First-principles data

optB88-vdW//r2SCAN+rVV10 gives an inhibitor layer of butanal (bound by butanal → C4H7O* + ½ H2) on bare (0001) face of ruthenium (1.57 nm² supercell) (remark: r2SCAN+rVV10 missed its lab check on layers' densities and losses) a differential reaction energy per molecule between coverages of 0 and 0.6 nm⁻² of -1.27 eV, a differential reaction energy per molecule between coverages of 0.6 and 1.3 nm⁻² of -1.21 eV, a differential reaction energy per molecule between coverages of 1.3 and 1.9 nm⁻² of -1.35 eV, a differential reaction energy per molecule between coverages of 1.9 and 2.5 nm⁻² of -1.19 eV, a differential reaction energy per molecule between coverages of 2.5 and 3.2 nm⁻² of -0.98 eV and a differential reaction energy per molecule between coverages of 3.2 and 3.8 nm⁻² of -0.97 eV.